Simulation summary

1. Mo₃Si in Pm3̄n, randomly distributed Mo vacancies, 6.2 defects per 100 lattice sites, i.e. 8% of the Mo sublattice: PBEsol root-mean-square displacement of the atoms from their lattice sites 0.08 Å, largest principal strain against the perfect crystal at equal volume (in any cell, uncertain by up to 2 points) 0.8 %
2. gaseous MoBr(CO)4⁻, singlet, anion of: bromotetracarbonylmolybdenum: ωB97X-D3(BJ) Mo-Br distance 2.598 Å, shortest Mo-C distance (center to ligand) 1.921 Å, longest Mo-C distance (center to ligand) 2.036 Å, smallest Br-Mo-C angle 93 degrees, largest Br-Mo-C angle 138 degrees, smallest C-Mo-C angle 85 degrees
3. CH₃CCH* -> CH₃CC* + H* on IrSi(011) with Si termination, in the b < a < c setting: RPBE//rev-vdW-DF2 (remark: not checked against measurements) reaction energy (each species adsorbed separately) 0.52 eV
4. Si(100)-(2×1), with one Cl on each dimer atom, etch step (*Si)2(*SiCl)SiCl + HF(g) → (*Si)2(*SiCl)SiF + HCl(g) (HF replacing Cl), 1.18 nm² cell: r2SCAN+rVV10 (remark: its k-points omit Γ, so the gap may be too wide) lowest unoccupied level of the slab (after the step, with any gaseous product gone, relative to vacuum) -4.77 eV